Compound & Space group & Case & Functional & Result \\
\hline
NiMg₃K₄F₁₂ & Im-3m & - & PET-OMat-S+D3(BJ) (machine-learned potential) & volume 13 Å³/atom \\
Cs₃P₂BrCl₈ & C2/m & - & r2SCAN & volume 31 Å³/atom \\
GaCa₂Sb(010) surface & Amm2 & film 4.6 angstroms in thickness & PET-OMAD-S (machine-learned potential) & surface energy 0.7 J/m2 \\
rhombohedral Al4C3 & R-3m & (11-20) surface, 6.7 Å film & HSE06 & electron affinity 3.0 eV \\